DFT-r2SCAN run on Ca9Li3Mg34Nd3Zn9 (R3m) finished: formation enthalpy = -0.13 eV per atom